Computed values

indium gallium phosphide InGa$_2$P$_3$ in P3m1, No. 156, -3.6% biaxial strain in the (11-20) plane | DFT-PBE | (11$\bar{2}$0) out-of-plane strain 2.439 %
I1 Li1 O6 Pb2 in Fm$\bar{3}$m, No. 225, +1.5% biaxial strain in the (111) plane | AM05 | electron band mass 0.84 m₀
scandium aluminum gallium phosphide Sc$_2$AlGaP$_4$ in P3m1, No. 156 | DFT-PBE (remark: doubtful: it includes the strain energy of another functional's geometry) | E$_{form}$ -0.69 eV per atom
Fe4Ni in Fmmm | EAM (force field) | lowest ω$_{opt}$(Γ) (< 0 if imaginary) 27.83 cm^-1